DFT results

Ba3Sb2 (space group P-3m1) by r2SCAN+rVV10 → average QTAIM atomic volume of Ba 32.6 Å³, average QTAIM atomic volume of Sb 61.0 Å³
SrY3Ru (space group P63/mmc) by r2SCAN meta-GGA → average QTAIM atomic volume of Sr 26.3 Å³, average QTAIM atomic volume of Y 32.7 Å³, average QTAIM atomic volume of Ru 39.6 Å³
NiRh3As2 (space group Ibam) by r2SCAN meta-GGA → average QTAIM atomic volume of Ni 10.3 Å³, average QTAIM atomic volume of Rh 15.3 Å³, average QTAIM atomic volume of As 13.8 Å³
Ag2TeI8 (space group C2/m) by r2SCAN+rVV10 → average QTAIM atomic volume of Ag 21.9 Å³, average QTAIM atomic volume of Te 23.0 Å³, average QTAIM atomic volume of I 46.0 Å³
TaPd6Cu (space group P4/mmm) by r2SCAN meta-GGA → average QTAIM atomic volume of Ta 12.6 Å³, average QTAIM atomic volume of Pd 15.6 Å³, average QTAIM atomic volume of Cu 11.8 Å³
Zr2Ni9Sb (space group P4/mmm) by r2SCAN meta-GGA → average QTAIM atomic volume of Zr 12.0 Å³, average QTAIM atomic volume of Ni 12.5 Å³, average QTAIM atomic volume of Sb 16.5 Å³
AmTe2O5Br (space group I4/mmm) by r2SCAN+rVV10 → average QTAIM atomic volume of Am 16.2 Å³, average QTAIM atomic volume of Te 16.0 Å³, average QTAIM atomic volume of Br 30.7 Å³, average QTAIM atomic volume of O 11.2 Å³
SrCo2Ge2 (space group I4/mmm) by r2SCAN meta-GGA → average QTAIM atomic volume of Sr 17.8 Å³, average QTAIM atomic volume of Co 14.6 Å³, average QTAIM atomic volume of Ge 21.3 Å³
AuGeTe2 (space group Pmm2) by r2SCAN+rVV10 → average QTAIM atomic volume of Au 23.2 Å³, average QTAIM atomic volume of Ge 18.9 Å³, average QTAIM atomic volume of Te 27.9 Å³
MgRh3C (space group Pm-3m) by r2SCAN meta-GGA → average QTAIM atomic volume of Mg 5.5 Å³, average QTAIM atomic volume of Rh 17.7 Å³, average QTAIM atomic volume of C 7.1 Å³
C6H16F2N2O6SU (space group P-1) by r2SCAN+rVV10 → average QTAIM atomic volume of F 14.4 Å³
α-GeTe (space group R3m) by r2SCAN+rVV10 → average QTAIM atomic volume of Ge 21.0 Å³, average QTAIM atomic volume of Te 33.3 Å³